{"compound": "Cu2As", "space_group": "P4/nmm", "system": "(100) surface, 5.6 Å film", "method": "r²SCAN+rVV10", "work function [eV]": 4.9}
{"compound": "ZrMoN2", "space_group": "P-6m2, no. 187", "system": "(11-20) face, 7.3 Å thick", "method": "revPBE", "work function [eV]": 2.3}